AlH⁺ + CF<sub>3</sub>⁻ channel in the electron-impact ion-pair dissociation of gas-phase AlH(CF<sub>3</sub>) by PBE0-D3(BJ)//ωB97X-D3(BJ) (remark: not checked against measurements) -> E<sub>th</sub> (thermochemical, 0 K) 8.52 eV
dissociative electron capture by gaseous Co(CO)(NO)(N<sub>2</sub>) to form the Co(CO)(N<sub>2</sub>)⁻ anion and neutral NO by B2GP-PLYP-D3(BJ)//ωB97X-D3(BJ) (remark: not checked against measurements) -> E<sub>th</sub> (thermochemical, 0 K) 1.19 eV